| Formula | Symmetry | Method | Change of the mean refractive index with pressure [10⁻³ per GPa] | Largest stress-optic coefficient [per TPa] | Largest acousto-optic figure of merit for longitudinal sound [10⁻¹⁵ s³/kg] |
|---|---|---|---|---|---|
| KInSe2 | #166 | r²SCAN | -1.61 | 10.7 | 4.40 |
| KTlO2 | #166 | r²SCAN | -5.03 | 28.55 | 19 |